DFT results

According to DFT-LDA, K2PtF4 [Fmmm] (remark: doubtful: it relaxed to a cell whose proportions differ from the given one's by over 8%) has a highest zone-centre vibration of the computed cell of 497.3 cm⁻¹.
According to PBE+U, YCrSeO6 [No. 163] has a volume of 11.8 Å³/atom.